Task: estimate the PET-OMat-S (machine-learned potential) result for Ti4TaCrB4 (space group P3m1).
Answer: E_form -0.16 eV/atom

Task: estimate the PBEsol result for CaPdAg (space group Imma).
Answer: E_form -0.51 eV/atom

Q: What does PBEsol give for Mg3Zr2TaZn3Sn3 (space group P-1) (P-1 ordered phase, 44% dissimilar pairs)?
A: The E_form is -0.20 eV/atom.

Task: estimate the PET-MAD-S 1.6 (machine-learned potential) result for KAgZn2F6 (space group P4/mmm).
Answer: E_form -2.44 eV/atom

Task: estimate the r2SCAN result for LaCoAuGa2 (space group P4/nmm).
Answer: E_form -0.49 eV/atom

Task: estimate the mBEEF result for TaSiAs (space group P3112).
Answer: E_form -0.19 eV/atom

Q: What does r2SCAN give for Pb7SSe5Te (space group R3m)?
A: The E_form is -0.65 eV/atom.

Task: estimate the PBEsol result for Mg4AuCu2Ga (space group R-3m).
Answer: E_form -0.22 eV/atom

Task: estimate the HSE06 result for Mn3Fe2Ni (space group P3m1).
Answer: E_form 0.13 eV/atom

Q: What does PET-OMat-S (machine-learned potential) give for Fe3Al2Ga (space group P-3m1)?
A: The E_form is -0.24 eV/atom.

Task: estimate the optPBE-vdW result for Cd2SnSe3 (space group P-3m1).
Answer: E_form -0.50 eV/atom

Task: estimate the PET-OMAD-S+D3(BJ) (machine-learned potential) result for Be2Zn3Se3Te2 (space group Cm).
Answer: E_form -0.50 eV/atom

Q: What does HSE06 give for TiAu2Al (space group P4/mmm)?
A: The E_form is -0.44 eV/atom.

Task: estimate the HSE06 result for Mn7Ga2O6 (space group C2/m) (remark: doubtful: it includes the strain energy of another functional's geometry).
Answer: E_form -1.27 eV/atom

Task: estimate the r2SCAN result for Zn5HgSe3Te3 (space group P3m1) (remark: doubtful: it includes the strain energy of another functional's geometry).
Answer: E_form -0.58 eV/atom

Task: estimate the r2SCAN+D3(BJ) result for CCl3F3Si (space group C2/m).
Answer: E_form -1.59 eV/atom

Q: What does TPSS give for BaPbHgO2Cl2 (space group Cm) (remark: doubtful: it includes the strain energy of another functional's geometry)?
A: The E_form is -1.56 eV/atom.

Q: What does MACE-MPA-0 (machine-learned potential) give for LiSb3O8 (space group P21/c)?
A: The E_form is -1.65 eV/atom.

Q: What does PET-OMat-S (machine-learned potential) give for Ba2NiAl (space group R3m)?
A: The E_form is -0.13 eV/atom.

Q: What does r2SCAN give for Bi3RuMn2O9 (space group C2/m)?
A: The E_form is -1.39 eV/atom.

Task: estimate the PET-OMAD-S (machine-learned potential) result for Ta5Zr2 (space group I4/mmm).
Answer: E_form 0.04 eV/atom

Task: estimate the r2SCAN result for BaSrYFeO6 (space group F-43m).
Answer: E_form -2.75 eV/atom

Task: estimate the PBEsol result for perovskite SrVO3.
Answer: E_form -2.83 eV/atom

Q: What does MACE-MPA-0 (machine-learned potential) give for Ir3Cu (space group I4/mmm)?
A: The E_form is 0.11 eV/atom.

Task: estimate the vdW-DF2 result for HfWSi2C4 (space group P3m1) (P3m1 ordered phase, 10% dissimilar pairs) (remark: doubtful: it includes the strain energy of another functional's geometry).
Answer: E_form -0.03 eV/atom

Q: What does PBEsol give for Rh6MnCuGa8 (space group I4/mmm)?
A: The E_form is -0.53 eV/atom.

Q: What does r2SCAN give for Ti3TaMn4 (space group Fmmm) (remark: doubtful: it includes the strain energy of another functional's geometry)?
A: The E_form is -0.08 eV/atom.

Task: estimate the SG4 result for Ag8Pd (space group P-3m1).
Answer: E_form -0.01 eV/atom

Task: estimate the HSE06 result for Hf5Co (space group Cmmm).
Answer: E_form 0.06 eV/atom

Q: What does HSE06 give for Cr2Ga2Se5 (space group P-3m1) (remark: doubtful: it includes the strain energy of another functional's geometry)?
A: The E_form is -0.69 eV/atom.

Q: What does HSE06 give for HfMoSi3C5 (space group P3m1) (remark: doubtful: it includes the strain energy of another functional's geometry)?
A: The E_form is 0.01 eV/atom.

Task: estimate the PBEsol result for SrInSn4 (space group Immm).
Answer: E_form -0.32 eV/atom